orthorhombic CdAs [Pbca, orthorhombic] / HSE06 / computed band gap 0.63 eV
tetragonal Pr2GeS [P4/mmm, tetragonal] / r2SCAN / V/N 26.8 Å3/atom
tetragonal Rh3Ga [I4/mmm, tetragonal] / r2SCAN / mass density 11.43 g/cm^3 / formation energy with respect to competing phases 14 meV per atom / E_coh 5.14 eV atom⁻¹ / DOS at EF 0.58 per eV per atom
monoclinic MgNiGe2O6 [C2/c, monoclinic], neutral vacant oxygen site, O-rich regime / r2SCAN+U / formation energy E_f 3.74 eV